InAu$_5$Al (P4/mmm, tetragonal) | DFT-PBEsol | V/N 18.0 Å^3/atom